First-principles data

r²SCAN+rVV10 gives the (520) surface of Mg in P4132 an E_vac − EF of 3.73 eV. In the lab, Mg (P63/mmc) shows a work function of 3.68 eV (polycrystal, photoelectric).

DFT (r2SCAN) gives the (111) surface of CaIn5O8 in F-43m a surface formation energy of 0.80 J m⁻².

DFT (r2SCAN) predicts that a (411) slab of Al15 Ge4 Ni3 in Im-3m, #229 (non-spin-polarized) has a surface formation energy of 1.32 J m⁻².

DFT (r2SCAN) gives a (10-12) slab of Al1 La1 O6 Te1 in P-31c, #163 a surface formation energy of 1.14 J m⁻².

DFT (r2SCAN) predicts that Li7 Nb12 O24 in P-1, #2 (remark: the magnetic order is undecided) has a net magnetic moment μ of 0.05 Bohr magnetons per atom.

DFT (r2SCAN) predicts that a (010) slab of Ac4 In1 Te3 in Cmmm, #65 has a surface formation energy of 0.51 J m⁻².

r²SCAN+rVV10 predicts that Bi2 Sb1 Se3 in P-3m1, #164 has a D_calc of 7.27 g/cm^3, a signed distance to the hull of all other phases (positive above) of 5 meV atom⁻¹, a cohesive energy of the solid of 3.03 eV/atom and a N(EF) of 0.04 per eV per atom.

DFT (r2SCAN) gives Ga1 Ge1 Hf1 in Cmcm, #63 a mean atomic volume of 17.6 Å^3/atom.

DFT (r2SCAN) gives a (110) slab of Hf1 N1 Ta1 V1 in P4/nmm, #129 a surface formation energy of 2.20 J m⁻².

r²SCAN0 gives Mo1 O24 Sr8 Zr7 in P-1, #2 a mean atomic volume of 13.6 Å^3/atom.

DFT (r2SCAN) predicts that Co2 Fe3 in R-3m, #166 has a D_calc of 8.27 g/cm^3, a signed distance to the hull of all other phases (positive above) of 33 meV atom⁻¹, a cohesive energy of the solid of 4.85 eV/atom and a N(EF) of 0.42 per eV per atom.

DFT (r2SCAN) gives Er3 Ga4 Zn7 in C2/m, #12 (remark: 4f moments left out) a net magnetic moment μ of 0.00 Bohr magnetons per atom.